Computed values

Within DD-r2SCAN + one-dimensional multiphonon theory with HSE06 coupling, Si on Al's site in alpha-Al2O3 (space group R-3c) (net spin 1 μB at charge 0 and 0 μB at charge -1, in a metastable form at charge -1) (remark: one charge is never the lowest (negative U); near or past the s-wave limit, so it only shows fast capture; such values missed their lab check badly, and real capture can be far faster) is found to have a direct multiphonon capture cross-section at 300 K (electron capture at charge 0) of 1.6e-13 cm². As on O's site in bixbyite In2O3 (space group Ia-3) (net spin 1 μB at charge +2 and 0 μB at charge +1) was studied in HSE06 + one-dimensional multiphonon theory (remark: it has rearranged away from the named sites; one charge is never the lowest (negative U); other routes probably dominate; such values missed their lab check badly, and real capture can be far faster), where its direct multiphonon capture cross-section at 300 K (electron capture at charge +2) equals 5.6e-15 cm², its direct multiphonon capture cross-section at 150 K (electron capture at charge +2) equals 9e-15 cm², its direct multiphonon capture cross-section at 450 K (electron capture at charge +2) equals 4.1e-15 cm², its direct multiphonon capture coefficient at 300 K (electron capture at charge +2) equals 1.4e-07 cm³/s and its activation energy of the capture cross-section near 300 K (electron capture at charge +2) equals -0.02 eV. W_Al in wurtzite aluminium nitride (space group P6_3mc) (total magnetization (μB): 4 for q = -1, 5 for q = -2) was studied in r2SCAN + one-dimensional multiphonon theory with HSE06 coupling (remark: the carrier changes its orbital on the way; such values missed their lab check badly, and real capture can be far faster), where its direct multiphonon capture cross-section at 300 K (electron capture at charge -1) equals 2.6e-19 cm². Within DD-r2SCAN + one-dimensional multiphonon theory with HSE06 coupling, Zn_Ga–Ga_Zn in indium gallium zinc oxide (InGaZnO4) (space group P2/m) (cation-ordered structure, total magnetic moment 1 μB for q = +1 and 0 μB for q = 0, metastable configuration at q = +1) (remark: from an extrapolated curve; near or past the s-wave limit, so it only shows fast capture; such values missed their lab check badly, and real capture can be far faster) is found to have a direct multiphonon capture cross-section at 300 K (hole capture at charge 0) of 2.1e-14 cm². A vacancy of Ge in rutile GeO2 (space group P42/mnm) (net spin 2 μB at charge 0 and 1 μB at charge -1) was studied in HISS + one-dimensional multiphonon theory with HSE06 coupling (remark: the same atoms are lower as another defect; other routes probably dominate; such values missed their lab check badly, and real capture can be far faster), where its direct multiphonon capture cross-section at 300 K (hole capture at charge -1) equals 3.8e-21 cm². S_Si–Au_Si in elemental silicon-I (total magnetization (μB): 2 for q = +1, 1 for q = 0) was studied in DD-r2SCAN + one-dimensional multiphonon theory with HSE06 coupling (remark: the spin is unsure; from an extrapolated curve; other routes probably dominate; such values missed their lab check badly, and real capture can be far faster), where its direct multiphonon capture cross-section at 300 K (hole capture at charge 0) equals 2.8e-17 cm². Pt on Ti's site in rutile TiO2 (space group P42/mnm) (net spin 1 μB at charge +1 and 0 μB at charge 0) was studied in r2SCAN + one-dimensional multiphonon theory with HSE06 coupling (remark: depends on the cell's size; the host also self-traps holes; such values missed their lab check badly, and real capture can be far faster), where its direct multiphonon capture cross-section at 300 K (hole capture at charge 0) equals 2.4e-15 cm². Au_Zr in monoclinic zirconium(IV) oxide (space group P2_1/c) (total magnetic moment 1 μB for q = +2 and 0 μB for q = +1, metastable configuration at q = +1) was studied in HISS + one-dimensional multiphonon theory with HSE06 coupling (remark: the host also self-traps holes; such values missed their lab check badly, and real capture can be far faster), where its direct multiphonon capture cross-section at 300 K (hole capture at charge +1) equals 2e-18 cm². Vac_Si–Mg_Si in 4H-carborundum (Si_k–Si_k site pair, M(q = -1) = 1 μ_B, M(q = -2) = 2 μ_B, with the q = -2 state metastable) was studied in HSE06 + one-dimensional multiphonon theory (remark: the same atoms are lower as another defect; may be a broken-symmetry spin state; the spin is unsure; the pair isn't bound at some charges; other routes probably dominate; such values missed their lab check badly, and real capture can be far faster), where its direct multiphonon capture cross-section at 300 K (electron capture at charge -1) equals 3e-23 cm², its direct multiphonon capture cross-section at 150 K (electron capture at charge -1) equals 5.2e-24 cm², its direct multiphonon capture cross-section at 450 K (electron capture at charge -1) equals 1.1e-22 cm², its direct multiphonon capture coefficient at 300 K (electron capture at charge -1) equals 5.9e-16 cm³/s and its activation energy of the capture cross-section near 300 K (electron capture at charge -1) equals 0.07 eV. Within HSE06 + one-dimensional multiphonon theory, Si on Hf's site next to W on Hf's site in monoclinic HfO2 (space group P21/c) (net spin 1 μB at charge -1 and 2 μB at charge -2, in a metastable form at charge -1) (remark: may be a broken-symmetry spin state; the carrier changes its orbital on the way; from an extrapolated curve; other routes probably dominate; such values missed their lab check badly, and real capture can be far faster) is found to have a direct multiphonon capture cross-section at 300 K (electron capture at charge -1) of 2.2e-19 cm², a direct multiphonon capture cross-section at 150 K (electron capture at charge -1) of 3.1e-20 cm², a direct multiphonon capture cross-section at 450 K (electron capture at charge -1) of 5.3e-19 cm², a direct multiphonon capture coefficient at 300 K (electron capture at charge -1) of 2e-12 cm³/s and an activation energy of the capture cross-section near 300 K (electron capture at charge -1) of 0.06 eV. Rh_Ga in zinc-blende gallium monoarsenide (total magnetization (μB): 2 for q = 0, 3 for q = -1) was studied in HSE06 + one-dimensional multiphonon theory (remark: the spin is unsure; the carrier changes its orbital on the way; from an extrapolated curve; other routes probably dominate; such values missed their lab check badly, and real capture can be far faster), where its direct multiphonon capture cross-section at 300 K (hole capture at charge -1) equals 1.2e-19 cm², its direct multiphonon capture cross-section at 150 K (hole capture at charge -1) equals 3e-22 cm², its direct multiphonon capture cross-section at 450 K (hole capture at charge -1) equals 3.7e-18 cm², its direct multiphonon capture coefficient at 300 K (hole capture at charge -1) equals 1.9e-12 cm³/s and its activation energy of the capture cross-section near 300 K (hole capture at charge -1) equals 0.23 eV. Li_Ga–Ge_Ga in wurtzite gallium mononitride (space group P6_3mc) (total magnetization (μB): 1 for q = 0, 0 for q = -1) was studied in HSE06 + one-dimensional multiphonon theory (remark: the carrier changes its orbital on the way; from an extrapolated curve; such values missed their lab check badly, and real capture can be far faster), where its direct multiphonon capture cross-section at 300 K (hole capture at charge -1) equals 3.1e-14 cm², its direct multiphonon capture cross-section at 150 K (hole capture at charge -1) equals 6e-14 cm², its direct multiphonon capture cross-section at 450 K (hole capture at charge -1) equals 2e-14 cm², its direct multiphonon capture coefficient at 300 K (hole capture at charge -1) equals 3.1e-07 cm³/s and its activation energy of the capture cross-section near 300 K (hole capture at charge -1) equals -0.03 eV. Na_Ga in beta-gallium sesquioxide (Ga site with 6 O ligands, mean bond length 2.00 Å, net spin moment 1 μB when the charge is -1 and 0 μB when it is -2) was studied in HSE06 + one-dimensional multiphonon theory (remark: the carrier changes its orbital on the way; the host also self-traps holes; from an extrapolated curve; near or past the s-wave limit, so it only shows fast capture; such values missed their lab check badly, and real capture can be far faster), where its direct multiphonon capture cross-section at 300 K (hole capture at charge -2) equals 2.3e-13 cm², its direct multiphonon capture cross-section at 150 K (hole capture at charge -2) equals 3.7e-13 cm², its direct multiphonon capture cross-section at 450 K (hole capture at charge -2) equals 1.9e-13 cm², its direct multiphonon capture coefficient at 300 K (hole capture at charge -2) equals 1.4e-06 cm³/s and its activation energy of the capture cross-section near 300 K (hole capture at charge -2) equals -0.01 eV. Within HISS + one-dimensional multiphonon theory with HSE06 coupling, Vac_Ga in gallium(III) antimonide-I (total magnetization (μB): 1 for q = -2, 0 for q = -3) (remark: other routes probably dominate; such values missed their lab check badly, and real capture can be far faster) is found to have a direct multiphonon capture cross-section at 300 K (electron capture at charge -2) of 2.2e-19 cm². Within DD-r2SCAN + one-dimensional multiphonon theory with HSE06 coupling, Ta on In's site in zinc-blende InP (space group F-43m) (net spin 0 μB at charge +2 and 1 μB at charge +1) (remark: the carrier changes its orbital on the way; other routes probably dominate; such values missed their lab check badly, and real capture can be far faster) is found to have a direct multiphonon capture cross-section at 300 K (hole capture at charge +1) of 6.3e-23 cm². Within HSE06 + one-dimensional multiphonon theory, Zr on Mg's site in MgO (space group Fm-3m) (net spin 0 μB at charge +2 and 1 μB at charge +1) (remark: the carrier changes its orbital on the way; from an extrapolated curve; other routes probably dominate; such values missed their lab check badly, and real capture can be far faster) is found to have a direct multiphonon capture cross-section at 300 K (electron capture at charge +2) of 1.1e-17 cm², a direct multiphonon capture cross-section at 150 K (electron capture at charge +2) of 2.2e-17 cm², a direct multiphonon capture cross-section at 450 K (electron capture at charge +2) of 7.3e-18 cm², a direct multiphonon capture coefficient at 300 K (electron capture at charge +2) of 2.1e-10 cm³/s and an activation energy of the capture cross-section near 300 K (electron capture at charge +2) of -0.03 eV. Within HSE06 + one-dimensional multiphonon theory, Hf_Y in cubic yttrium sesquioxide (Y site with 6 O ligands, mean bond length 2.28 Å, net spin moment 1 μB when the charge is 0 and 0 μB when it is -1, metastable geometry at charge 0) (remark: a lower electronic state was found; such values missed their lab check badly, and real capture can be far faster) is found to have a direct multiphonon capture cross-section at 300 K (electron capture at charge 0) of 4.3e-16 cm², a direct multiphonon capture cross-section at 150 K (electron capture at charge 0) of 2.3e-17 cm², a direct multiphonon capture cross-section at 450 K (electron capture at charge 0) of 1.5e-15 cm², a direct multiphonon capture coefficient at 300 K (electron capture at charge 0) of 7e-09 cm³/s and an activation energy of the capture cross-section near 300 K (electron capture at charge 0) of 0.09 eV. La_Zr in hafnium zirconate (HfZrO4) (space group Pc) (total magnetization (μB): 1 for q = 0, 0 for q = -1) was studied in HISS + one-dimensional multiphonon theory with HSE06 coupling (remark: the same atoms are lower as another defect; the host also self-traps holes; near or past the s-wave limit, so it only shows fast capture; such values missed their lab check badly, and real capture can be far faster), where its direct multiphonon capture cross-section at 300 K (hole capture at charge -1) equals 2.2e-13 cm². Within HSE06 + one-dimensional multiphonon theory, Vac_O–C_O in α-quartz silicon(IV) oxide (space group P3_221) (total magnetization (μB): 0 for q = +2, 1 for q = +1) (remark: an unsure charge correction; the repulsion is overstated; such values missed their lab check badly, and real capture can be far faster) is found to have a direct multiphonon capture cross-section at 300 K (hole capture at charge +1) of 1.7e-24 cm², a direct multiphonon capture cross-section at 450 K (hole capture at charge +1) of 3.2e-23 cm² and a direct multiphonon capture coefficient at 300 K (hole capture at charge +1) of 9.8e-18 cm³/s. Within r2SCAN + one-dimensional multiphonon theory with HSE06 coupling, interstitial H in cubic BAs (space group F-43m) (net spin 0 μB at charge +1 and 1 μB at charge 0) (remark: other routes probably dominate; such values missed their lab check badly, and real capture can be far faster) is found to have a direct multiphonon capture cross-section at 300 K (hole capture at charge 0) of 1.6e-15 cm². Te_O in zincite (zinc monoxide) (total magnetization (μB): 1 for q = +1, 0 for q = 0) was studied in HSE06 + one-dimensional multiphonon theory (remark: from an extrapolated curve; depends on where the coupling is taken; such values missed their lab check badly, and real capture can be far faster), where its direct multiphonon capture cross-section at 300 K (hole capture at charge 0) equals 3.1e-16 cm², its direct multiphonon capture cross-section at 150 K (hole capture at charge 0) equals 3.2e-16 cm², its direct multiphonon capture cross-section at 450 K (hole capture at charge 0) equals 3.1e-16 cm², its direct multiphonon capture coefficient at 300 K (hole capture at charge 0) equals 2.8e-09 cm³/s and its activation energy of the capture cross-section near 300 K (hole capture at charge 0) equals 0.00 eV. Within DD-r2SCAN + one-dimensional multiphonon theory with HSE06 coupling, Vac_Cu in cuprite red copper oxide (total magnetic moment 1 μB for q = 0 and 0 μB for q = -1, metastable configuration at q = 0) (remark: from an extrapolated curve; other routes probably dominate; such values missed their lab check badly, and real capture can be far faster) is found to have a direct multiphonon capture cross-section at 300 K (hole capture at charge -1) of 2.8e-17 cm². A vacancy of Ge next to interstitial F in diamond-cubic Ge (space group Fd-3m) (net spin 2 μB at charge -1 and 1 μB at charge -2) was studied in HSE06 + one-dimensional multiphonon theory (remark: the spin is unsure; a lower electronic state was found; from an extrapolated curve; such values missed their lab check badly, and real capture can be far faster), where its direct multiphonon capture cross-section at 300 K (electron capture at charge -1) equals 1.2e-15 cm², its direct multiphonon capture cross-section at 150 K (electron capture at charge -1) equals 9.7e-16 cm², its direct multiphonon capture cross-section at 450 K (electron capture at charge -1) equals 1.2e-15 cm², its direct multiphonon capture coefficient at 300 K (electron capture at charge -1) equals 3.1e-08 cm³/s and its activation energy of the capture cross-section near 300 K (electron capture at charge -1) equals 0.00 eV. Within HSE06 + one-dimensional multiphonon theory, Cd_Ti in antiferrodistortive strontium titanium trioxide (total magnetization (μB): 1 for q = -1, 0 for q = -2) (remark: one charge is never the lowest (negative U); depends on the cell's size; may include a distortion of the host itself; from an extrapolated curve; other routes probably dominate; such values missed their lab check badly, and real capture can be far faster) is found to have a direct multiphonon capture cross-section at 300 K (hole capture at charge -2) of 1.7e-17 cm², a direct multiphonon capture cross-section at 150 K (hole capture at charge -2) of 1.5e-18 cm², a direct multiphonon capture cross-section at 450 K (hole capture at charge -2) of 4.7e-17 cm², a direct multiphonon capture coefficient at 300 K (hole capture at charge -2) of 1.1e-10 cm³/s and an activation energy of the capture cross-section near 300 K (hole capture at charge -2) of 0.07 eV.